| crystal | symmetry | case | theory | remark | γ_surf [J/m2] |
|---|---|---|---|---|---|
| RuTcV6 | I4/mmm | (112) face | DFT (r2SCAN) | - | 3.3 |
| Sc4SiN3 | P63/mmc | (10-10) surface | r2SCAN+rVV10 | - | 1.7 |
| AlBiO3 | Pcca | (001) face | DFT (r2SCAN) | - | 0.7 |
| WSe | P6_3/m | (11-20) face | DFT (r2SCAN) | - | 0.0 |
| Ca7PbCu8O16 | P4/mmm | (100) surface | DFT (r2SCAN) | may be polar | 1.1 |
| BaCu4Si | P-6m2 | (11-21) surface | DFT (r2SCAN) | - | 0.7 |
| TiMgN2 | Pnma | (010) face | DFT (r2SCAN) | - | 1.0 |
| RhLuO3 perovskite | - | (021) face | DFT (r2SCAN) | - | 2.0 |
| Zn5ReHf6 | Cmmm | (021) face | DFT (PBEsol) | - | 2.1 |
| Cd3SiO5 | P42/mcm | (110) surface | DFT (r2SCAN) | - | 0.8 |
| Ga8Ba4Ge15 | I-42m | (211) face | DFT (r2SCAN) | may be polar | 0.9 |
| VO2F (vanadium dioxyfluoride) | Pcca | (001) face | r2SCAN+rVV10 | - | 0.3 |